| Compound | System | Functional | Remark | Result |
|---|---|---|---|---|
| hydroxylated h-La2O3(0001) with 10.0 OH nm⁻² | reaction [C6H6N]* + MoCl5 → Cl* + [C6H6N]MoCl4 at a full inhibitor layer of aniline (bound by aniline + OH* → C6H6N* + H2O; 3.3 per nm²), less one molecule per cell,, 1.20 nm² of surface per supercell | HSE06-D3(BJ)//r2SCAN+rVV10 | not checked against measurements; its electronic state is in doubt; the slab has a lower form; the surface has many forms, and lower ones may exist | apparent barrier (transition state vs. separated reactants) -1.55 eV |
| bare tungsten(110) | reaction Ru(EtCp)2 → Ru(EtCp)* + EtCp* (Ru(EtCp)2 = bis(ethylcyclopentadienyl)ruthenium) at a full inhibitor layer of butanethiol (bound by BuSH → C4H9S* + ½ H2; 6.1 per nm²), 1.48 nm² of surface per supercell | r2SCAN+rVV10 | not checked against measurements; from a constrained structure, not a true saddle; the inhibitors move aside, over an unknown barrier | apparent barrier (transition state vs. separated reactants) 9.99 eV; activation energy from the adsorbed state 10.45 eV; increase in TS energy caused by the inhibitor, relative to the uninhibited surface, each at its best site 13.41 eV |
| hydroxylated monoclinic ZrO2(-111), with 4.5 bridging OH per nm², carrying the product of O-H* + Ru(dmpd)2 → O-Ru(dmpd)* + Hdmpd | reaction Ru(dmpd)* + H2 → RuH(dmpd)* + H* (with that H on an atom that held the fragment), 1.33 nm² of surface per supercell | HSE06-D3(BJ)//r2SCAN+rVV10 | not checked against measurements; the precursor's own reaction is doubtful | apparent barrier (transition state vs. separated reactants) 0.35 eV; ΔE_rxn (separated reactants → adsorbed products) -0.62 eV |
| a-SiO2 slab with 4.1 surface OH per nm² | reaction O-H* + MoCl5 → O-MoCl4* + HCl at a full inhibitor layer of benzoic acid (bound by PhCOOH + OH* → C7H5O2* + H2O; 3.4 per nm²), less one molecule per cell,, 1.45 nm² of surface per supercell | rev-vdW-DF2//r2SCAN+rVV10 | not checked against measurements; one patch of a glass that a learned potential made; the slab has a lower form | apparent barrier (transition state vs. separated reactants) 0.50 eV; activation energy from the adsorbed state 1.67 eV; increase in TS energy caused by the inhibitor, relative to the uninhibited surface, each at its best site 0.81 eV; ΔE_rxn (separated reactants → adsorbed products) 0.20 eV; overall reaction energy, separated reactants to separated products 0.22 eV |
| bare NiSi(010), in the setting Pnma, whose b is the shortest axis | reaction Ru(dmbd)(CO)3 → C9H9O3Ru* + H* (by C-H scission; Ru(dmbd)(CO)3 = tricarbonyl(2,3-dimethylbutadiene)ruthenium), 1.13 nm² cell | optB88-vdW//r2SCAN+rVV10 | r2SCAN+rVV10 missed its lab check on barriers; a lower path may exist; the slab has a lower form | apparent barrier (transition state vs. separated reactants) -0.49 eV |
| a-HfO2 slab with 6.7 surface OH per nm² | reaction O-H* + HfCp(NMe2)3 → O-Hf(C5H5)(NMe2)2* + HNMe2 (HfCp(NMe2)3 = (cyclopentadienyl)tris(dimethylamido)hafnium) at a full inhibitor layer of octylphosphonic acid (bound by OctPO3H2 + OH* → PC8H17O3* + H* + H2O; 5.0 per nm²), 1.19 nm² of surface per supercell | HSE06-D3(BJ)//r2SCAN+rVV10 | not checked against measurements; a structure isn't fully relaxed; from a constrained structure, not a true saddle; one patch of a glass that a learned potential made; the reference layer relaxed to a lower form | apparent barrier (transition state vs. separated reactants) 17.51 eV; activation energy from the adsorbed state 18.12 eV; increase in TS energy caused by the inhibitor, relative to the uninhibited surface, each at its best site 19.26 eV |
| hydroxylated rutile SnO2(110) (4.7 terminal and 4.7 bridging OH per nm²) | reaction O-[C3H9Si]* + Hf(NMe2)4 → O-Hf(NMe2)3* + [C3H9Si]NMe2 (Hf(NMe2)4 = tetrakis(dimethylamido)hafnium) at a full inhibitor layer of (dimethylamino)trimethylsilane (bound by SiMe3(NMe2) + H* → SiC3H9* + C2H7N; 2.3 per nm²), less one molecule per cell,, 1.29 nm² of surface per supercell | HSE06-D3(BJ)//r2SCAN+rVV10 | not checked against measurements; from a constrained structure, not a true saddle; other bonds change too; sensitive to the slab's thickness | apparent barrier (transition state vs. separated reactants) 2.02 eV; activation energy from the adsorbed state 3.17 eV |
| amorphous Si3N4 film surface with NH2 and NH site densities of 4.3 and 4.3 nm⁻², respectively | reaction [C2H4S2]H* + Hf(NMe2)4 → [C2H4S2]Hf(NMe2)3* + HNMe2 (Hf(NMe2)4 = tetrakis(dimethylamido)hafnium) at a full inhibitor layer of 1,2-ethanedithiol (bound by ethanedithiol + NH2* → C2H5S2* + NH3; 3.4 per nm²), 1.16 nm² of surface per supercell | r2SCAN+rVV10 | not checked against measurements; its edge-sharing tetrahedra may be unusually reactive; one patch of a glass that a learned potential made; the reference layer relaxed to a lower form; the slab has a lower form; the top may be a constrained point on the way into the layer | apparent barrier (transition state vs. separated reactants) -0.67 eV; activation energy from the adsorbed state 0.15 eV |